Calculated properties

Crystal & Symmetry & System & Theory & Remark & Density of electronic states g(E) within roughly 0.4 eV on either side of the Fermi level [states/eV per atom] \\
\hline
Hf3ZrC4 & P4/mmm & neutral H interstitial, 32-atom cell & HSE06 & - & 0.103 \\
Zr$_{2}$Pd$_{2}$Cu$_{2}$GaAl & P$\bar{4}$m2 & neutral antisite aluminum on the gallium sublattice, 32-atom cell & HSE06 & - & 0.307 \\
ScZrNi4Al2 & P-6m2 & Ga substituting for Al, 25% Ga & PBEsol & doubtful: differences from other cells or methods may come from unequal k-meshes, smearings or other settings & 0.650 \\
Ca$_{4}$PdAu$_{2}$Ag & R$\bar{3}$m & - & HSE06 & - & 0.460 \\